First-principles data

## As substituting for Si at the (211) twin boundary in C11b MoSi2, one solute atom per 0.85 nm²
DFT (PBEsol) results
remark: not checked against measurements
solute segregation energy to the energetically preferred site from a substitutional site in bulk MoSi₂ (negative if bound): -0.50 eV

## Si substituting for Mo at the coincidence interface of tetragonal MoSi2(110) with Ru(0001), one antisite per 1.24 nm² of interface, 7:19 surface-cell match, rotation angle 4.2°, Ru under 1.6% and 1.3% in-plane strain
DFT (r2SCAN) results
remark: not checked against measurements; an idealized interface, with no sites tried inside the Ru; a lower structure may exist; a lower, rearranged form isn't counted
solute segregation energy to the energetically preferred site from a substitutional site in bulk MoSi₂ (negative if bound): -4.07 eV

## Si substituting for Mo at the coincidence interface of tetragonal MoSi2(110) with N-terminated TiN(111), one antisite atom per 0.71 nm², matched at 4:9 surface cells, rotated by 0.1°, TiN strained by 0.9% and 0.6%
RPBE results
remark: not checked against measurements; an idealized interface, with no sites tried inside the TiN; the antisite atom relaxes over 1 Å off that site
solute segregation energy to the energetically preferred site from a substitutional site in bulk MoSi₂ (negative if bound): -5.11 eV

## S substituting for Si at the coincidence interface of tetragonal MoSi2(110) with Si-terminated 3C-SiC(111), solute at an Si site, 0.7 Å from the interface plane, 0.71 nm² of interface per solute atom, matching 4:9 surface unit cells, rotated 0.1°, SiC at -2% and -2.3% strain
DFT (r2SCAN) results
remark: not checked against measurements; an idealized interface, with no sites tried inside the SiC; the solute relaxes over 1 Å off that site
segregation energy from substitutional solution in the MoSi₂ bulk (negative when the solute is bound): -1.49 eV